Computed values

crystal	method	remark	result
monolayer SnO on ZrTe2	r2SCAN+rVV10 with HSE06 band edges	this method failed a lab check: a barrier's change between two contacts, against spectra	electron barrier height 2.67 eV; hole barrier height 1.32 eV
Al(110) on an InPO4(112) substrate	r2SCAN+rVV10	this method failed a lab check: work of separation	work of separation 1.65 J m⁻²
Fm-3m Cu(100) on P63mc MgTe(11-20), fit 2	r2SCAN+rVV10 with HSE06 band edges	this method failed a lab check: a barrier's change between two metals on one substrate	electron barrier height 1.20 eV; hole barrier height 1.92 eV
Im-3m Fe(110) on P42/nmc HfO2(101), fit 3	r2SCAN+rVV10 with HSE06 band edges	this method failed a lab check: a barrier's change between two metals on one substrate	electron barrier height 2.16 eV; hole barrier height 4.14 eV
I41/amd TbAsO4(100) on P42/mnm SnO2(110)	r2SCAN+rVV10 with HSE06 band edges	4f levels left out	barrier height for holes going from TbAsO4 to SnO2 -0.335 eV; barrier height for electrons going from SnO2 to TbAsO4 2.81 eV
Al(100) on a TiN(100) substrate	r2SCAN+rVV10	-	work of separation 1.33 J m⁻²; minimum atom–atom distance between film and substrate 2.02 Å; ΔΦ (Al relative to TiN) 1.58 eV
Pbca HfO2(010) on R-3m GeSb2Te4(0001)	r2SCAN+rVV10	-	work of separation 0.405 J m⁻²; minimum atom–atom distance between film and substrate 2.91 Å; interface dipole (ID) 0.648 eV
Mo3Ga/amorphous HfO2 interface	r2SCAN with HSE06 band edges	a learned potential made the glass; doubtful	hole barrier height 3.88 eV
MgB2(0001) on top of ZrMo2O8(001), coincidence cell 2	r2SCAN+rVV10 with HSE06 band edges	this method failed a lab check: a barrier's change between two metals on one substrate	electron barrier height 0.289 eV; hole barrier height 4.04 eV
Ca(OH)2/PdSe2 van der Waals heterostructure	r2SCAN+rVV10	-	interlayer binding energy per unit area 12.3 meV/Å^2; interlayer separation 2.29 Å; interfacial dipole shift -0.220 eV
interface of β-Ga1.25Al0.75O3 with β-In0.25Al0.75GaO3 on a (001) β-Ga1.25Al0.75O3 substrate	a dielectric-dependent hybrid+SOC	this method failed a lab check: barrier for holes	barrier height for holes going from β-Ga1.25Al0.75O3 to β-In0.25Al0.75GaO3 -0.0454 eV
Fm-3m VH2(111) on Ima2 Ca2Al2O5(010)	r2SCAN+rVV10	-	minimum atom–atom distance between film and substrate 1.92 Å; interface dipole (ID) 0.726 eV